{"formula": "baddeleyite-type TaON", "xc": "PBE", "density [g/cm³]": 10.75, "decomposition energy ΔEd (compound minus competing phases) [meV per atom]": -18, "cohesive energy [eV per atom]": 7.42}
{"formula": "Li2TiO3", "sg": "C2/c", "xc": "G0W0@r2SCAN", "lowest direct QP gap from one-shot GW starting from r2SCAN [eV]": 4.57, "energy difference between the lowest direct and fundamental quasiparticle gaps (G₀W₀, r²SCAN starting point) [eV]": 0.04}
{"formula": "NbIrBe", "sg": "Pnma", "xc": "r²SCAN", "formation energy per atom [eV per atom]": -0.6}
{"formula": "Y3SbSe6", "sg": "C2/m", "xc": "r2SCAN+rVV10", "cell volume per atom [Å³ per atom]": 29}
{"formula": "LiPbAcO4", "sg": "P4/nmm", "xc": "HSE06", "computed electronic band gap [eV]": 1.7}
{"formula": "LuOCl", "sg": "Amm2", "xc": "r²SCAN", "magnetic moment [μB per atom]": 0.0}
{"formula": "CsTlTe2", "sg": "I-4m2", "xc": "r²SCAN", "magnetic moment [μB per atom]": 0.0}
{"formula": "CsCuNiF6", "sg": "Imma", "xc": "r2SCAN+U", "density [g/cm³]": 4.63, "N(EF) [per eV per atom]": 0.08}
{"formula": "Ti6FeSb2", "sg": "P-62m", "xc": "PBE", "formation energy per atom [eV per atom]": -0.4}
{"formula": "GdScWO6", "sg": "Pna21", "xc": "PBE0", "cell volume per atom [Å³ per atom]": 12}
{"formula": "NdAsS", "sg": "Pnma", "xc": "PBE", "cell volume per atom [Å³ per atom]": 23}
{"formula": "Cu2TiO3", "sg": "Cm", "xc": "HSE06", "computed electronic band gap [eV]": 2.4}
{"formula": "GaZr4Se4S4", "sg": "F-43m", "xc": "PBE", "density [g/cm³]": 4.60, "decomposition energy ΔEd (compound minus competing phases) [meV per atom]": 63, "cohesive energy [eV per atom]": 5.17, "N(EF) [per eV per atom]": 0.60}
{"formula": "Ag4NiPd3F12", "sg": "R3", "xc": "r2SCAN+U", "cell volume per atom [Å³ per atom]": 14}
{"formula": "BaCu4S3", "sg": "Cmcm", "xc": "HSE06", "computed direct gap Eg^dir [eV]": 1.19}
{"formula": "Ca3AsBr3", "sg": "Pm-3m", "xc": "HSE06", "computed direct gap Eg^dir [eV]": 2.53}
{"formula": "FeSb", "sg": "P63/mmc", "xc": "PBE", "cell volume per atom [Å³ per atom]": 18}
{"formula": "LaCuSe2", "sg": "P21/c", "xc": "HSE06", "computed electronic band gap [eV]": 1.7}
{"formula": "FeTiF8", "sg": "C2/m", "xc": "r2SCAN+U+rVV10", "cell volume per atom [Å³ per atom]": 12}
{"formula": "Sb6O11", "sg": "P1", "xc": "r2SCAN+D3", "formation energy per atom [eV per atom]": -1.4}
{"formula": "LaY2B6", "sg": "P6/mmm", "xc": "r²SCAN", "magnetic moment [μB per atom]": 0.0}
{"formula": "W2ReB2", "sg": "P4/mbm", "case": "non-spin-polarized", "xc": "r²SCAN", "cell volume per atom [Å³ per atom]": 11}
{"formula": "BaPtSi3", "sg": "I4mm", "xc": "r²SCAN", "bulk modulus B [GPa]": 96}
{"formula": "YAgO2", "sg": "R-3m", "xc": "HSE06", "computed electronic band gap [eV]": 3.8}